Calculated properties

formula, symmetry, system, theory, remark, surface energy σ [J/m^2]
ZrTi3, P63/mmc, (21-32) surface, DFT (r2SCAN), perhaps lowered by a distortion, 2.11
tetragonal FeNb4P (001), I422, -, DFT (r2SCAN), -, 2.48